transition-state theory on HSE06-D3(BJ)//r2SCAN+rVV10 run on amine-functionalized monoclinic HfO2(001) bearing 3.8 bridging NH2 and 3.8 bridging OH groups per square nanometer, reaction O-H* + MoCl5 → O-MoCl4* + HCl, 10 Pa gas pressure, 1.06 nm² cell (remark: r2SCAN+rVV10 missed its lab check on sticking probabilities; the adsorbed molecule has a nearly broken bond; the slab has a lower form; with estimated vibrations) finished: Arrhenius activation energy Ea with the adsorbed state as initial state, T = 250 °C = 0.65 eV, log10 of the first-order rate constant for reaction of the adsorbed species, in s⁻¹, at 250 °C = 7.4
rev-vdW-DF2//r2SCAN+rVV10 run on distorted bare cubic TaN(100) surface, tetraisopropoxohafnium adsorbed, 1.54 nm² supercell (remark: not checked against measurements; a structure isn't fully relaxed; its electronic state is in doubt; the ideal slab's distortion is peculiar to this cell) finished: energy change on adsorption of the intact molecule (negative if bound) = -4.08 eV
transition-state theory on rev-vdW-DF2//r2SCAN+rVV10 run on bare TiN(100), reaction [C4H9S]* + MoO2Cl2 → Cl* + [C4H9S]MoO2Cl at a full inhibitor layer of butanethiol (bound by BuSH → C4H9S* + ½ H2; 5.6 per nm²), 1.78 nm² cell, gas at 10 Pa (remark: not checked against measurements; from a constrained structure, not a true saddle; the reference layer relaxed to a lower form; the top may be a constrained point on the way into the layer; with estimated vibrations) finished: Arrhenius activation energy Ea with the adsorbed state as initial state, T = 400 °C = 1.66 eV, log10 of the first-order rate constant for reaction of the adsorbed species, in s⁻¹, at 400 °C = -0.3, log10 of the reactive sticking coefficient at 400 °C = -15.4
transition-state theory on rev-vdW-DF2//r2SCAN+rVV10 run on clean (100) surface of copper, reaction Hf(NMe2)4 → Hf(NMe2)3* + NMe2* (Hf(NMe2)4 = tetrakis(dimethylamido)hafnium) at a full inhibitor layer of butanethiol (bound by BuSH → C4H9S* + ½ H2; 5.9 per nm²), 10 Pa gas pressure, 1.01 nm² cell (remark: not checked against measurements; a surface atom is drawn up, over an unknown barrier; from a constrained structure, not a true saddle; its electronic state is in doubt; with estimated vibrations) finished: log10 of the first-order rate constant for reaction of the adsorbed species, in s⁻¹, at 250 °C = -26.5
transition-state theory on rev-vdW-DF2//r2SCAN+rVV10 run on clean CoSi2(111) surface with Si-Co-Si trilayer termination, reaction MoF6 → MoF5* + F*, 10 Pa gas pressure, 1.10 nm² cell (remark: this method missed its lab check on sticking probabilities; a higher saddle may lie on the way; a lower path may exist; a structure isn't fully relaxed; includes a rearrangement of the surface; other bonds change too; the adsorbed molecule has a nearly broken bond; the saddle covers only part of the step; the saddle may be that of another motion) finished: Arrhenius activation energy Ea with the adsorbed state as initial state, T = 250 °C = 0.15 eV, log10 of the first-order rate constant for reaction of the adsorbed species, in s⁻¹, at 250 °C = 11.5, log10 of the site-normalized forward reaction rate in s⁻¹ at 250 °C, treating the reaction as irreversible = 4.2
transition-state theory on rev-vdW-DF2//r2SCAN+rVV10 run on model SiOCH: methylated a-SiO2, 2.8 Si-CH3 nm⁻², 1.4 OH nm⁻², reaction O-H* + Ir(MeCp)(chd) → O-Ir(chd)* + MeCpH (Ir(MeCp)(chd) = (1,3-cyclohexadiene)(methylcyclopentadienyl)iridium) at a full inhibitor layer of (dimethylamino)trimethylsilane (bound by SiMe3(NMe2) + H* → SiC3H9* + C2H7N; 0.7 per nm²), 10 Pa gas pressure, 1.45 nm² cell (remark: not checked against measurements; one patch of a glass that a learned potential made; the slab may have a lower form; with estimated vibrations) finished: log10 of the net turnover frequency in s⁻¹ at 150 °C, neglecting competing reactions = -16.0, log10 of the net turnover frequency in s⁻¹ at 250 °C, neglecting competing reactions = -12.7, log10 of the net turnover frequency in s⁻¹ at 350 °C, neglecting competing reactions = -10.8
transition-state theory on optB88-vdW//r2SCAN+rVV10 run on bare W(110), WF6 adsorbed on a full inhibitor layer of acetic acid (bound by AcOH → C2H3O2* + ½ H2; 7.4 per nm²), less one molecule per cell,, 1.48 nm² cell (remark: not checked against measurements; the adsorbed precursor is ionized, so this holds only at about one per cell; with estimated vibrations) finished: Arrhenius activation energy Ea,des for desorption of the intact molecule, T = 400 °C = 0.99 eV, base-10 logarithm of the rate constant for desorption of the intact molecule in s⁻¹ at 250 °C = 5.9, base-10 logarithm of the rate constant for desorption of the intact molecule in s⁻¹ at 400 °C = 8.0, base-10 logarithm of the rate constant for desorption of the intact molecule in s⁻¹ at 550 °C = 9.4
transition-state theory on HSE06-D3(BJ)//r2SCAN+rVV10 run on a-TiO2 with an OH site density of 4.1 sites/nm², Mo(C6H6)2 adsorbed, 10 Pa gas pressure, 1.46 nm² cell (remark: not checked against measurements; a structure isn't fully relaxed; an electron probably moves on adsorption; one patch of a glass that a learned potential made; the adsorbed molecule is an ion) finished: common logarithm of the fraction of sites occupied by the intact molecule at equilibrium at 250 °C, disregarding reactions = -1.5
HSE06-D3(BJ)//r2SCAN+rVV10 run on AlN(0001), with NH2 on three in four of the top Al atoms and NH3 on the rest, carrying the product of N-H* + Ru(EtCp)(dmpd) → N-Ru(EtCp)* + Hdmpd, H2 adsorbed, 1.00 nm² supercell (remark: not checked against measurements; the polar slab has an unscreened field; the precursor's own reaction is doubtful) finished: energy change on adsorption of the intact molecule (negative if bound) = -0.14 eV
transition-state theory on HSE06-D3(BJ)//r2SCAN+rVV10 run on Si(100)-(2×1), with one NH2 and one H on each dimer, and every NH2 on the same side of the row, reaction N-H* + RuCp2 → N-Ru(C5H5)* + CpH (RuCp2 = bis(cyclopentadienyl)ruthenium), 1.18 nm² cell, gas at 10 Pa (remark: r2SCAN+rVV10 missed its lab check on sticking probabilities; a higher saddle may lie on the way; with estimated vibrations) finished: Arrhenius activation energy Ea with the adsorbed state as initial state, T = 250 °C = 2.38 eV, log10 of the first-order rate constant for reaction of the adsorbed species, in s⁻¹, at 250 °C = -9.3, log10 of the rate constant of the reverse reaction in s⁻¹ at 250 °C = 8.8, log10 of the reactive sticking coefficient at 250 °C = -20.0
transition-state theory on HSE06-D3(BJ)//r2SCAN+rVV10 run on hydroxylated hexagonal La2O3(0001), with 10.0 OH per nm², reaction [C6H6N]* + MoCl5 → Cl* + [C6H6N]MoCl4 at a full inhibitor layer of aniline (bound by aniline + OH* → C6H6N* + H2O; 3.3 per nm²), 1.20 nm² cell, gas at 10 Pa (remark: not checked against measurements; from a constrained structure, not a true saddle; its electronic state is in doubt; other bonds change too; the adsorbed precursor is ionized, so this holds only at about one per cell; the constraint may raise the top; the slab has a lower form; the surface has many forms, and lower ones may exist; with estimated vibrations) finished: log10 of the net turnover frequency in s⁻¹ at 250 °C, neglecting competing reactions = 4.1, log10 of the net turnover frequency in s⁻¹ at 400 °C, neglecting competing reactions = 3.3, log10 of the net turnover frequency in s⁻¹ at 550 °C, neglecting competing reactions = 2.5
ωB97M-V//r2SCAN+rVV10 run on H-terminated Si0.5Ge0.5(100)-(2×1) (one H per dimer atom), reaction Ge-H* + GeCl4 → Ge-GeCl3* + HCl, 1.22 nm² supercell (remark: not checked against measurements; one random arrangement of the alloy) finished: E(separated products) − E(separated reactants) = -0.51 eV